{"formula": "InZnAgZr", "sg": "No. 99", "xc": "r²SCAN", "enthalpy of formation [eV per atom]": -0.22}